Calculated properties

1. surface reaction CH₃CH(CH₃)OH(ads) → CH₃CH(CH₃)O(ads) + H(ads) on Mo(110) precovered with 2.3 ethylcyclopentadienyl groups per nm², 1.75 nm² of surface per periodic cell: harmonic transition-state theory on rev-vdW-DF2 (remark: this method missed its lab check on clean surfaces' barriers; any barrier to entering the layer is left out; may be too fast, as any rise to the separated fragments isn't counted) log10 of the unblocked reaction probability per gas-surface encounter at 300 °C (no blocking by the layer) -0.6
2. reaction Rh(C2H4)2(Cp)* → Rh(C2H4)2* + (Cp)* on Rh(211) precovered with 1.7 (Cp) per nm², 1.78 nm² of surface per periodic cell: harmonic transition-state theory on RPBE//rev-vdW-DF2 (remark: the saddle has no imaginary mode on a rigid slab; the search may have missed a lower arrangement of the layer; the saddle is mainly another motion than the bond's breaking; may be too fast, as any rise to the separated fragments isn't counted) log10 of the unblocked reaction probability per gas-surface encounter at 300 °C (no blocking by the layer) -13.7
3. the reaction Ru(C2H5)Cp(CO)2* → Ru(C2H5)(CO)2* + (Cp)* on Ru(10-15) precovered with 8.9 O per nm², 1.69 nm² cell: harmonic transition-state theory on r2SCAN+rVV10//rev-vdW-DF2 (remark: the same calculation in rev-vdW-DF2 missed its lab check on clean surfaces' barriers; the layer has a lower arrangement that the search missed; the layer rearranges into a higher form than its reference, and a lower one may exist; the search may have missed a lower arrangement of the layer; DFT didn't follow the whole path; may be too fast, as any rise to the separated fragments isn't counted) log10 of the unblocked reaction probability per gas-surface encounter at 300 °C (no blocking by the layer) -1.8
4. CH₃CH₂I* → CH₂CH₂I* + H* on Ir(111) already carrying 2.9 × 10¹⁴ CH₂CHCH₂/cm², 1.03 nm² of surface per periodic cell: harmonic transition-state theory on r2SCAN+rVV10//rev-vdW-DF2 (remark: the same calculation in rev-vdW-DF2 missed its lab check on clean surfaces' barriers; the layer rearranges into a higher form than its reference, and a lower one may exist; any barrier to entering the layer is left out; further bonds break past the saddle) log10 of the unblocked reaction probability per gas-surface encounter at 300 °C (no blocking by the layer) 0.0
5. reaction Sc(Me-amd)Cp2* → Sc(CH3NC(CH3)NCH2)Cp2* + H* on Al/Sc-terminated Al3Sc(111) precovered with 2.5 CH3CH(CH2)CH3 per nm², 2.03 nm² cell, Me-amd: N,N'-dimethylacetamidinate: harmonic transition-state theory on rev-vdW-DF2 (remark: this method missed its lab check on clean surfaces' barriers; any barrier to entering the layer is left out; may be too fast, as any rise to the separated fragments isn't counted) log10 of the unblocked reaction probability per gas-surface encounter at 300 °C (no blocking by the layer) -5.9
6. reaction Ni(EtCp)2* → Ni(EtCp)* + (EtCp)* on Al/Ni-terminated NiAl(110) precovered with 7.3 CH3 per nm², 1.64 nm² of surface per periodic cell: harmonic transition-state theory on RPBE//rev-vdW-DF2 (remark: the barrier may be too high, as the path starts above the reactants' lowest state; a lower path, on which other bonds change too, may exist; may be too fast, as any rise to the separated fragments isn't counted) log10 of the unblocked reaction probability per gas-surface encounter at 300 °C (no blocking by the layer) -43.0